First-principles data

RPBE predicts that RbAu in Pm-3m (+0.75% biaxial strain in the (001) plane) has a calculated VBM–CBM gap of 0.85 eV. PBEsol gives Ba3WO6 in R-3 (-0.8% biaxial strain in the (0001) plane) (remark: doubtful) an orientationally averaged effective hole mass (harmonic average) of 3.359 mₑ. MACE-MPA-0 (machine-learned potential) predicts that ScAlO3 in R3c (+3% biaxial strain in the (0001) plane) has an energy relative to the unstrained structure of 24.82 meV atom⁻¹ and a mean in-plane stress σ∥ (positive = tensile) of 12.85 GPa. PBE+U gives NaV2TiF11 in C2/m a magnetization M of 0.00 μB per atom. GFN1-xTB (tight binding) predicts that anatase TiO2 in I4_1/amd (-2% biaxial strain in the (110) plane) (remark: doubtful) has an orientationally averaged effective hole mass (harmonic average) of 1.415 mₑ. Experiment gives unstrained TiO2 (anatase, I41/amd) a hole mass of 0.8 m_e. revPBE gives an isolated sheet of GeCl2 (remark: without LO-TO splitting) a highest phonon wavenumber at q = 0 (without LO–TO splitting) of 243 1/cm. SevenNet-l3i5 (machine-learned potential) predicts that Sn2TiZrO6 in P4/mmm has a C44 of 58.72 GPa, a polycrystalline Poisson's ratio ν (Hill average) of 0.306, a longitudinal acoustic velocity (polycrystalline average) of 6.684 km/s, a vt (polycrystal) of 3.536 km/s and a Debye temperature from elastic constants of 493.7 K. MACE-MPA-0 (machine-learned potential) gives BiRuO3 in R3c a G_VRH of 36.32 GPa, a VRH Young's modulus of 99.24 GPa, a C11 of 211.5 GPa, a C12 of 155.1 GPa, a C13 of 92.70 GPa and a C33 of 116.0 GPa. Stillinger-Weber (force field) predicts that Hg2SeTe in P-4m2 (-4.5% uniaxial strain along [001]) has a lowest zone-centre optic mode frequency (negative when imaginary) of 57.95 1/cm. GLLB-SC predicts that Ga3PAs2 in Cm has a calculated VBM–CBM gap of 1.17 eV. MACE-MPA-0 (machine-learned potential) predicts that Hf2Ru2AsP in P-6 has a formation energy from the elements of -0.94 eV atom⁻¹. PBEsol predicts that an isolated sheet of TeI has a lattice constant a of 8.101 Å, a length of lattice vector b of 9.753 Å, a ⟨dNN⟩ of 2.891 Å, a thickness between the outermost atoms of 4.570 Å, a minimum first-shell distance around I of 2.775 Å and a longest I–X distance (X = first-shell neighbor) of 3.544 Å. RPBE predicts that Pt in Fm-3m has a mean density of states in a window of roughly ±0.2 eV centred on EF of 1.944 states/eV per atom, a mean carrier speed at the Fermi energy of 3.945 10⁵ m/s, a G_VRH of 50.72 GPa, a VRH Young's modulus of 141.7 GPa, a C11 of 280.7 GPa and a C12 of 201.8 GPa. Measurements on it find a shear modulus of 61 GPa (fcc), a Young's modulus of 170 GPa (polycrystal, wire), a C11 of 346.7 GPa (fcc, 298 K) and a C12 of 250.7 GPa (cubic, single crystal). AM05 gives Al3As2Sb in I-4m2 (+1.5% uniaxial strain along [001], other dimensions held) an electron effective mass of 0.11 mₑ. PBEsol predicts that ordered Ta0.125Nb0.875C in P2/m (+1% biaxial strain in the (001) plane) has a calculated VBM–CBM gap of 0.00 eV. WC predicts that Cs2HfVBr6 in P-3m1 has a magnetization M of 0.10 μB per atom. LDA (VWN) gives Zr4AgCu in C2/m (+2.25% uniaxial strain along [010]) a mean density of states in a window of roughly ±0.2 eV centred on EF of 0.682 states/eV per atom. PBEsol predicts that AgCoO2 in R-3m has a cell volume per atom of 10.7 Å3/atom. PBE gives HfSnSi2O8 in I-4m2 (-3.6% biaxial strain in the (001) plane, other dimensions held) an energy relative to the unstrained structure of 44.27 meV atom⁻¹ and a mean in-plane stress σ∥ (positive = tensile) of -19.39 GPa. PBE predicts that antiperovskite Mn3GaC in Pm-3m has a mean density of states in a window of roughly ±0.2 eV centred on EF of 0.761 states/eV per atom, a spin polarization ratio near the Fermi energy of -40.02 %, a G_VRH of 120.8 GPa, a VRH Young's modulus of 304.9 GPa, a C11 of 439.5 GPa and a C12 of 100.1 GPa. r2SCAN gives In2TeS in Fmmm (-0.8% uniaxial strain along [001]) a calculated VBM–CBM gap of 0.17 eV. PBEsol predicts that ordered Hf0.75Zr0.25O2 in Pmm2 (+1.6% biaxial strain in the (100) plane) has an energy relative to the unstrained structure of 4.706 meV atom⁻¹ and a mean in-plane stress σ∥ (positive = tensile) of 4.524 GPa. rev-vdW-DF2 gives Mn3GeO4 in Cm (+2% uniaxial strain along [010], other dimensions held) a ⟨dNN⟩ of 2.050 Å, a minimum first-shell distance around Ge of 1.885 Å and a longest Ge–X distance (X = first-shell neighbor) of 1.885 Å. PBE+U predicts that MnCl2 in R-3m (on the lattice of CoCl2) has a magnetization M of 1.67 μB per atom. MACE-MPA-0 (machine-learned potential) gives PdCoGe2 in Pmn2_1 (remark: without LO-TO splitting) a highest phonon wavenumber at q = 0 (without LO–TO splitting) of 242 1/cm. WC predicts that Co2Cu2InTl in P-6m2 has a DOS at the Fermi level of 0.648 states/eV per atom, a spin polarization ratio near the Fermi energy of -34.22 % and a maximum spin magnetic moment on a single atom of 1.291 μB. PBE predicts that Pt3Ni2Ge2Si3 in Cmmm (at 8 GPa) has a mean density of states in a window of roughly ±0.2 eV centred on EF of 0.412 states/eV per atom. revPBE gives TiCoNi2Si4 in Pm (remark: doubtful: it includes the strain energy of another functional's geometry) a formation energy from the elements of -0.34 eV atom⁻¹. SevenNet-l3i5+D3(BJ) (machine-learned potential) gives ordered In0.5Ga0.5Se in R3m a C44 of 7.05 GPa and a polycrystalline Poisson's ratio ν (Hill average) of 0.312. PBEsol predicts that chalcopyrite MgGeAs2 (on the lattice of MgSiAs2) has a C13 of 62.54 GPa, a C33 of 70.42 GPa, a C44 of 36.85 GPa, a polycrystalline Poisson's ratio ν (Hill average) of 0.353, a longitudinal acoustic velocity (polycrystalline average) of 4.771 km/s and a vt (polycrystal) of 2.271 km/s. rev-vdW-DF2 predicts that BSb in P6_3/mmc (at 3 GPa) has a cell volume per atom of 20.7 Å3/atom. PBEsol gives Sn2CGe in P-4m2 (at 2 GPa) a mean density of states in a window of roughly ±0.2 eV centred on EF of 0.174 states/eV per atom and a mean carrier speed at the Fermi energy of 3.955 10⁵ m/s.